Simulation summary

With harmonic transition-state theory on optB88-vdW//rev-vdW-DF2, we obtain for adsorbed CH3CHCH2 → adsorbed CH3CHCH + adsorbed H on θ-CuAl2(101) with Al/Cu termination (remark: the same calculation in rev-vdW-DF2 missed its lab check on barriers) a decadic logarithm of the forward rate coefficient in s⁻¹ at 200 °C of 2.6, a decadic logarithm of the forward rate coefficient in s⁻¹ at 300 °C of 4.4, a decadic logarithm of the forward rate coefficient in s⁻¹ at 400 °C of 5.7, a log10 of the reverse reaction rate per site in s⁻¹ at unit coverages and 300 °C of 1.9 and a base-10 logarithm of the reactive sticking coefficient at 300 °C of -9.0.
With DD-r2SCAN, we obtain for the (F_i + Hf_Si) complex in α-quartz SiO2 (spin magnetic moments of 0 and 1 μB in charge states +1 and 0, respectively, metastable in charge state 0) (remark: it has rearranged away from the named sites; the same atoms are lower as another defect) a mass-weighted atomic displacement between the relaxed +1 and 0 charge states of 19.65 amu^½ Å and a ΔR_max between charge states +1 and 0 of 1.36 Å.
With r2SCAN on HSE06 geometries, we obtain for Sr on Hf's site next to W on Hf's site in monoclinic HfO2 (P21/c) (charge -1, spin 1/2, about C1 symmetry, nucleus: Sr with 7 O at 2.28 to 2.46 Å, part of the defect, 3.32 Å from the atom with the most spin) (remark: the isotropic part lacks core polarization) an isotropic ⁸⁷Sr hyperfine coupling constant of -1.95 MHz and a ⁸⁷Sr anisotropic hyperfine coupling b (A∥ = a + 2b) of -0.22 MHz.
Calculations on the band of the rock of SiH2 bonded to Cl and O (mixed with the antisymmetric Al-O stretch of O bonded to two Al and Si; one mode per cell) at the reacting site after the step O-H* + SiH2Cl2 → O-SiH2Cl* + HCl on hydroxyl-terminated α-Al2O3(0001) (15.3 μ-OH/nm²) (lateral cell size 1.4 nm²) with r2SCAN+rVV10 (remark: the product may have lower forms) yield a contribution of the assigned motion to the band of 39 %.